Calculated properties

## polar o-Hf0.5Zr0.5O2 with 3.12% of the cations replaced by Ca and 1.56% of the O sites left vacant as compensation, epitaxially strained to the (111) plane of the polar phase at +1% biaxial strain, in its own lowest-energy orientation, single Zr16Hf15CaO63 SQS
r²SCAN+rVV10 results
mean Bader charge of Ca: 1.58 e
mean Bader charge of Hf: 2.73 e
mean Bader charge of Zr: 2.69 e
mean Bader charge of O: -1.36 e